Simulation summary

r2SCAN predicts that Mo₄LaNa₅O₁₆ (I4₁/a, No. 88) has a mean atoms-in-molecules (AIM) charge on Na of 0.90 e, a mean atoms-in-molecules (AIM) charge on La of 2.28 e, a mean atoms-in-molecules (AIM) charge on Mo of 2.72 e and a mean atoms-in-molecules (AIM) charge on O of -1.10 e.
r2SCAN predicts that PdPt2Cu (Imma) has a mean atoms-in-molecules (AIM) charge on Pd of 0.05 e, a mean atoms-in-molecules (AIM) charge on Pt of -0.22 e and a mean atoms-in-molecules (AIM) charge on Cu of 0.40 e.
r2SCAN gives KAc2CuO5 (P4/mbm) a mean atoms-in-molecules (AIM) charge on K of 0.84 e, a mean atoms-in-molecules (AIM) charge on Cu of 1.18 e, a mean atoms-in-molecules (AIM) charge on Ac of 2.23 e and a mean atoms-in-molecules (AIM) charge on O of -1.30 e.
r2SCAN gives pyrochlore samarium zirconate a mean atoms-in-molecules (AIM) charge on Sm of 2.24 e, a mean atoms-in-molecules (AIM) charge on Zr of 2.68 e and a mean atoms-in-molecules (AIM) charge on O of -1.41 e.
r2SCAN predicts that D022 Pd₃Ta has a mean atoms-in-molecules (AIM) charge on Ta of 1.59 e and a mean atoms-in-molecules (AIM) charge on Pd of -0.53 e.
r2SCAN predicts that AgBa₂O₂F₂ (I4/mmm, No. 139) has a mean atoms-in-molecules (AIM) charge on Ag of 0.80 e, a mean atoms-in-molecules (AIM) charge on Ba of 1.63 e, a mean atoms-in-molecules (AIM) charge on O of -1.18 e and a mean atoms-in-molecules (AIM) charge on F of -0.86 e.
r²SCAN+rVV10 gives C₇H₈N₆O₂S (P-1, No. 2) a mean atoms-in-molecules (AIM) charge on C of 0.61 e, a mean atoms-in-molecules (AIM) charge on H of 0.21 e, a mean atoms-in-molecules (AIM) charge on O of -0.51 e, a mean atoms-in-molecules (AIM) charge on N of -0.86 e and a mean atoms-in-molecules (AIM) charge on S of 0.25 e.
r2SCAN predicts that RuMg₂Ca (Cmcm, No. 63) has a mean atoms-in-molecules (AIM) charge on Ca of 1.27 e, a mean atoms-in-molecules (AIM) charge on Mg of 1.18 e and a mean atoms-in-molecules (AIM) charge on Ru of -3.62 e.
r²SCAN+rVV10 gives C7H3FIN (P-1) a mean atoms-in-molecules (AIM) charge on C of 0.21 e, a mean atoms-in-molecules (AIM) charge on H of 0.10 e, a mean atoms-in-molecules (AIM) charge on N of -1.28 e, a mean atoms-in-molecules (AIM) charge on I of 0.19 e and a mean atoms-in-molecules (AIM) charge on F of -0.69 e.
r2SCAN predicts that MnNi6Zn2 (Fmmm) has a mean atoms-in-molecules (AIM) charge on Mn of 0.63 e, a mean atoms-in-molecules (AIM) charge on Ni of -0.16 e and a mean atoms-in-molecules (AIM) charge on Zn of 0.17 e.
r2SCAN predicts that Ga₄Pt₃TiLa₂ (P-4m2, No. 115) has a mean atoms-in-molecules (AIM) charge on La of 1.61 e, a mean atoms-in-molecules (AIM) charge on Ti of 1.22 e, a mean atoms-in-molecules (AIM) charge on Pt of -1.54 e and a mean atoms-in-molecules (AIM) charge on Ga of 0.05 e.
r2SCAN predicts that AgPt₄Pu (F-43m, No. 216) has a mean atoms-in-molecules (AIM) charge on Pu of 1.66 e, a mean atoms-in-molecules (AIM) charge on Pt of -0.45 e and a mean atoms-in-molecules (AIM) charge on Ag of 0.14 e.
r²SCAN+U predicts that V₂In₃F₉ (R-3c, No. 167) has a mean atoms-in-molecules (AIM) charge on In of 0.95 e, a mean atoms-in-molecules (AIM) charge on V of 2.08 e and a mean atoms-in-molecules (AIM) charge on F of -0.78 e.
r2SCAN gives Ca4ZnAl3 (Pmm2) a mean atoms-in-molecules (AIM) charge on Ca of 1.31 e, a mean atoms-in-molecules (AIM) charge on Zn of -1.56 e and a mean atoms-in-molecules (AIM) charge on Al of -1.22 e.
r²SCAN+rVV10 gives PuLa₂Cs₃Te₆ (C2/m, No. 12) a mean atoms-in-molecules (AIM) charge on Cs of 0.76 e, a mean atoms-in-molecules (AIM) charge on La of 1.76 e, a mean atoms-in-molecules (AIM) charge on Pu of 1.64 e and a mean atoms-in-molecules (AIM) charge on Te of -1.24 e.
r²SCAN+U predicts that CoZnCa₃O₆ (C2/c, No. 15) has a mean atoms-in-molecules (AIM) charge on Ca of 1.58 e, a mean atoms-in-molecules (AIM) charge on Zn of 1.28 e, a mean atoms-in-molecules (AIM) charge on Co of 1.61 e and a mean atoms-in-molecules (AIM) charge on O of -1.27 e.
r²SCAN+rVV10 predicts that GdTlSiSe₄ (P2₁, No. 4) has a mean atoms-in-molecules (AIM) charge on Tl of 0.64 e, a mean atoms-in-molecules (AIM) charge on Gd of 1.88 e, a mean atoms-in-molecules (AIM) charge on Si of 2.24 e and a mean atoms-in-molecules (AIM) charge on Se of -1.19 e.
r2SCAN gives Ga₆Ir₄Ca (I-42m, No. 121) a mean atoms-in-molecules (AIM) charge on Ca of 1.42 e, a mean atoms-in-molecules (AIM) charge on Ir of -1.18 e and a mean atoms-in-molecules (AIM) charge on Ga of 0.55 e.
r2SCAN predicts that Y2IrPtGa4 (Amm2) has a mean atoms-in-molecules (AIM) charge on Y of 1.73 e, a mean atoms-in-molecules (AIM) charge on Ir of -1.71 e, a mean atoms-in-molecules (AIM) charge on Pt of -1.67 e and a mean atoms-in-molecules (AIM) charge on Ga of -0.02 e.
r2SCAN predicts that Zn6Ga12Al (R-3) has a mean atoms-in-molecules (AIM) charge on Zn of 0.04 e, a mean atoms-in-molecules (AIM) charge on Ga of -0.11 e and a mean atoms-in-molecules (AIM) charge on Al of 1.11 e.
r2SCAN predicts that Sn₂AuCa (Cmcm, No. 63) has a mean atoms-in-molecules (AIM) charge on Ca of 1.38 e, a mean atoms-in-molecules (AIM) charge on Au of -1.14 e and a mean atoms-in-molecules (AIM) charge on Sn of -0.12 e.
r²SCAN+rVV10 predicts that AlSr₃As₃ (Cmce, No. 64) has a mean atoms-in-molecules (AIM) charge on Sr of 1.43 e, a mean atoms-in-molecules (AIM) charge on Al of 1.93 e and a mean atoms-in-molecules (AIM) charge on As of -2.07 e.
r2SCAN predicts that Sc2Ga (P63/mmc) has a mean atoms-in-molecules (AIM) charge on Sc of 1.24 e and a mean atoms-in-molecules (AIM) charge on Ga of -2.47 e.
r2SCAN gives Na₂MnN₄H₈ (P2₁/c, No. 14) a mean atoms-in-molecules (AIM) charge on Na of 0.87 e, a mean atoms-in-molecules (AIM) charge on Mn of 1.33 e, a mean atoms-in-molecules (AIM) charge on N of -1.40 e and a mean atoms-in-molecules (AIM) charge on H of 0.32 e.